- Cu₃BS₃ (Cc): HSE calculated energy band gap 2.52 eV
- LaHf₄TaO₁₂ (Imm2): GGA-PBE heat of formation -3.32 eV/atom
- CoFeF₆ (R-3): HSE max. atomic moment 4.09 μ_B, Js 0.11 T
- double perovskite Sr₂VMoO₆: r²SCAN D_calc 5.77 g cm⁻³, formation energy with respect to competing phases -5 meV per atom, atomization energy per atom 5.96 eV/atom, electronic density of states at the Fermi level N(EF) 0.15 per eV per atom